free-standing (001)-cut slab of Pbca TiO2 (brookite) containing 6 layers of metal atoms, 9.2 × 5.4 × 5.1 Å cell setting, each surface with 1 × (2 N in place of 3 O) per 50 Å² cell | r²SCAN+rVV10 (remark: not checked against measurements) | ⟨q_Bader⟩ of cations in cation layer 1 (surface layer = 1, average of both faces) 2.18 e | ⟨q_Bader⟩ of cations in cation layer 2 (surface layer = 1, average of both faces) 2.31 e | ⟨q_Bader⟩ of cations in cation layer 3 (surface layer = 1, average of both faces) 2.34 e
free-standing (011) slab of polar orthorhombic (Pca21) ZrO2 with 8 cation layers, c as the polar axis, 1 surface oxygen exchanged one-for-one for NH on each side per 38 Å² cell | r²SCAN+rVV10 (remark: not checked against measurements; it may have no barrier to the lower form; only metastable) | cation Bader charge averaged over cation layer 1 (layer 1 at the positive polar face) 2.56 e | cation Bader charge averaged over cation layer 2 (layer 1 at the positive polar face) 2.65 e | cation Bader charge averaged over cation layer 3 (layer 1 at the positive polar face) 2.67 e | cation Bader charge averaged over cation layer 4 (layer 1 at the positive polar face) 2.67 e | cation Bader charge averaged over cation layer 5 (layer 1 at the positive polar face) 2.67 e | cation Bader charge averaged over cation layer 6 (layer 1 at the positive polar face) 2.66 e